With PBE+U, we obtain for rhombohedral Mn2SrCs2F8 (space group #166) a volume of 21 Å³/atom.
With MACE-MPA-0 (machine-learned potential), we obtain for AgAlHf2O6 (space group P4/mmm) (remark: without LO-TO splitting) a highest zone-center phonon of 802 cm-1.
With HSE06@PBE, we obtain for orthorhombic K2S3 (space group #62) a calculated band gap of 2.3 eV.
Calculations on monoclinic Sb2AsPO10 (space group #5) (-0.75% uniaxial strain along [001]) with PET-OMAD-S (machine-learned potential) yield a volume of 13 Å³/atom.